orthorhombic Hf3Pd2NiGaAl2 (space group No. 38) / PET-OMat-S (machine-learned potential) / bulk modulus: 135 GPa
orthorhombic titanium iridium germanide (TiIrGe) (space group No. 62), neutral interstitial C, 24-atom cell, from the pure elements / HSE06 (remark: doubtful: it includes the strain energy of another functional's geometry) / formation energy: 1.50 eV
monoclinic hafnium zirconium cobalt arsenide (HfZrCoAs) (space group No. 11) / PET-OMat-S (machine-learned potential) / bulk modulus: 140 GPa
cubic cesium hexachlorocerate(IV) (Cs2CeCl6) (space group No. 225), (111) surface plane, 6.1 Å film / HISS / ionization potential: 8.52 eV
monoclinic PdNi4 intermetallic (space group No. 12), (001) surface plane, 5.3 Å film / PBEsol / mean distance to the nearest neighbour: 2.427 Å / distance between the film's outermost nuclei: 4.158 Å / shortest distance between two atoms: 2.414 Å
AlB2-type HfB2 (space group P6/mmm), (10-11) surface, 6.4 Å film / PBEsol / work function: 4.20 eV [measured: HfB2 (P6/mmm): work function = 3.85 eV]
cubic Y6Pt13Ga4 intermetallic (space group No. 229), Ni replacing Pt (next to 6 Y), 1 in 26 / SevenNet-0 (machine-learned potential) / substitution energy: 1.75 eV
monoclinic W3Si5C8 (space group No. 6), Sn replacing C (site 6 of 8), 1 in 16 / TM (remark: doubtful: the cells may differ in a second way, such as a distortion that only some of them made, so their differences needn't come from the stated change) / density of states within about 0.4 eV of the Fermi level: 0.312 states/eV per atom
ZnIn2S4, sheet / PBEsol (remark: doubtful) / work function: 6.55 eV
NbPtPd4 (space group Cmmm) / r2SCAN / density of states within about 0.4 eV of the Fermi level: 0.652 states/eV per atom
pyrite-type GeN2 (space group No. 205), S replacing N, 1 in 16 / r2SCAN / calculated widest gap near the Fermi level: 1.900 eV / calculated gap between filled and empty levels: 0.000 eV
(010) monoclinic La2Co2Ge2N surface (space group No. 12), 5.9 Å film / vdW-DF3-opt2 / work function: 3.87 eV
orthorhombic La4PdSn3 intermetallic (space group No. 25) / r2SCAN / density of states within about 0.4 eV of the Fermi level: 0.797 states/eV per atom
Y2Co3Ge (space group R-3m) / r2SCAN (remark: doubtful: the cells may be in different spin or electronic states, so their differences needn't come from the stated change) / density of states within about 0.4 eV of the Fermi level: 1.034 states/eV per atom
orthorhombic niobium boride (Nb3B4) (space group No. 71), (100) surface plane, 7.8 Å film / HSE06 / density of states within about 0.2 eV of the Fermi level: 0.208 states/eV per atom
tetragonal In10Sn4Bi intermetallic (space group No. 87) / BLYP (remark: doubtful: it relaxed to a cell whose proportions differ from the given one's by over 8%) / calculated band gap: 0.00 eV
triclinic LiAgHgSnS3Te (space group No. 1) / PBEsol / formation energy: -0.43 eV per atom
hexagonal yttrium gold silicide (YAuSi) (space group No. 189), (10-10) surface plane, 6.0 Å film / r2SCAN+rVV10+SOC / work function: 3.24 eV
tetragonal Fe5Co2Rh intermetallic (space group No. 139) / PBEsol / density of states within about 0.4 eV of the Fermi level: 0.761 states/eV per atom / spin polarisation near the Fermi level: -47.23 % / largest spin moment on one atom: 2.771 μB / magnetocrystalline anisotropy (positive for an easy axis): 0.002 meV/atom / magnetocrystalline anisotropy per volume (positive for an easy axis): 0.031 MJ/m³ / orbital moment of the most magnetic element: 0.057 μB
orthorhombic Cu3SbS4 (space group No. 31), As replacing S (site 2 of 3), 1 in 16 / r2SCAN / lattice constant a: 7.550 Å / lattice constant b: 6.556 Å / lattice constant c: 6.299 Å / mean distance from the doped site to its 4 nearest neighbours: 2.392 Å / change in volume per atom: 0.703 %
tetragonal strontium manganese iridium phosphide (SrMnIrP2) (space group No. 119), (100) surface plane, 3.9 Å film / PBEsol / net magnetic moment: 0.69 μB per atom
monoclinic ordered Sc0.125Ga0.5Al0.375N (space group No. 8), neutral vacancy on the Al sublattice (site 1 of 3), 32-atom cell / LDA (remark: doubtful: the cell, or its vacuum, may be too small for this result) / net spin moment of the cell: 1 μB / largest spin moment on one atom: 0.502 μB
orthorhombic CaPd3Bi intermetallic (space group No. 74), neutral Bi-on-Ca antisite defect, 30-atom cell, from the pure elements / optB88-vdW (remark: doubtful: it includes the strain energy of another functional's geometry) / formation energy: 1.87 eV
tetragonal Pd9Cu2Bi intermetallic (space group No. 123), neutral vacancy on the Pd sublattice (site 2 of 4), 24-atom cell, from the pure elements / PBEsol / formation energy: 1.34 eV